First-principles data

Compound  Space group  Case  Functional  Result
Ir2HfSi  Pnma  partner: Ni(001)  r²SCAN  work of adhesion to Ni(001) by r2SCAN 3.85 J/m²; wetting ratio with Ni(001) by r2SCAN 0.75; energy of the interface with Ni(001) by r2SCAN 1.00 J/m²
Sc3CuSi2  Pnma  -  r²SCAN  work of adhesion to Ni(001) by r2SCAN 3.54 J/m²